First-principles data

NaNiInF6 (P321) was studied in PBE+U, where its E_f equals -2.71 eV/atom.

TiNbMoAl (F-43m) was studied in PET-OMat-S (machine-learned potential), where its E_f equals -0.22 eV/atom.

Within DFT (PBEsol), YPd3N2I2 (Cc) is found to have an E_f of -0.26 eV/atom.

ordered In0.5Ga0.5Se (R3m) was studied in PET-OMat-S+D3(BJ) (machine-learned potential), where its E_f equals -0.50 eV/atom.